Computed values

GaAs/AlP0.8125Sb0.1875 heterostructure on GaAs(110)
functional: HSE06 with spin–orbit coupling
conduction band offset Ec(AlP0.8125Sb0.1875) − Ec(GaAs): -0.151 eV
valence band offset Ev(GaAs) − Ev(AlP0.8125Sb0.1875): 0.441 eV
computed Eg(GaAs): 1.304 eV
computed Eg(AlP0.8125Sb0.1875): 1.595 eV